Si dangling bond (backed by three N) with added S near the interface of SiO2 on Si3N4, 2.0 Å from interface 1 on the amorphous Si3N4 side / TASK (remark: one site in one model; shallow levels aren't counted; a lower structure may be missing; the passivant also bonds to other atoms) / stable charge state at the VBM of amorphous Si3N4 1 e / q at E_F = E_CBM of amorphous Si3N4 -1 e